Simulation summary

HSE06 predicts that an In vacancy close to the interface between Al2O3 and the In-terminated InP(001) surface (depth 0.2 Å into InP from interface 1 (top cation-terminated InP(001)/Al2O3 interface), bonded to 3 O and 2 P) (remark: one site in one model; one charge is only metastable; the defect moves or rebonds away from this site; includes a wider rearrangement of the stack; this method missed its lab check) has an Et − Ev (+3/+2), InP of 1.67 eV, an energy from the +3/+2 defect transition level up to the InP CBM of -0.34 eV, a +3/+2 CTL referenced to the VBM of amorphous Al2O3 of 3.38 eV, a trap level (+3/+2) below EC of a-Al2O3 of 2.06 eV, an Et − Ev (+1/0), InP of 3.26 eV and an energy from the +1/0 defect transition level up to the InP CBM of -1.94 eV.